Simulation summary

* Sc2MoInC (No. 123): r2SCAN wavelength (dip in reflectance) 460 nm, reflectance (dip in reflectance) 44 %